formula & symmetry & functional & m$_e$* [m_e] \\
\hline
Be$_3$SO$_2$ & Cmc2$_1$ & PBEsol & 0.73 \\
LiTaOsGe & F$\bar{4}$3m & mBEEF & 0.34 \\
KBiHf$_2$O$_6$ & P4mm & HSE06 & 1.30 \\
Pb$_4$MgS$_3$Se$_2$ & I4mm & r2SCAN & 0.28 \\
ordered Cd$_{0.5}$Zn$_{0.5}$Se$_{0.25}$Te$_{0.75}$ & Cm & r²SCAN+D4 & 0.10 \\
CdZrN$_2$ & R$\bar{3}$m & r2SCAN & 0.82 \\
LaH$_2$I & R$\bar{3}$m & vdW-DF-cx & 1.78 \\
BaAg$_2$SiTe$_2$SSe & Cm & PBEsol & 0.16 \\